{"compound": "CsCl-type TlBr", "space_group": "Pm-3m", "method": "r2SCAN+rVV10", "lowest optical vibration [cm⁻¹]": 45, "highest vibration at Γ, with the longitudinal shift [cm⁻¹]": 114}